Computed values

VN in P-6m2, dissolved Co, rich limits set by the pure elements or spontaneous vacancies, ignoring other compounds by RPBE on r2SCAN geometries (remark: the same calculation in r2SCAN missed its lab check) → activation energy for V-vacancy-mediated diffusion at equilibrium under V-rich conditions, referenced to the most stable site 5.89 eV, activation energy for V-vacancy-mediated diffusion at equilibrium under N-rich conditions, referenced to the most stable site 3.94 eV
divanadium nitride in P$\bar{3}$1m, Ru solute, rich limits set by the pure elements or spontaneous vacancies, ignoring other compounds by RPBE on r2SCAN geometries (remark: the same calculation in r2SCAN missed its lab check; this route is in doubt) → activation energy for V-vacancy-mediated diffusion at equilibrium under V-rich conditions, referenced to the most stable site 4.66 eV, activation energy for V-vacancy-mediated diffusion at equilibrium under N-rich conditions, referenced to the most stable site 3.39 eV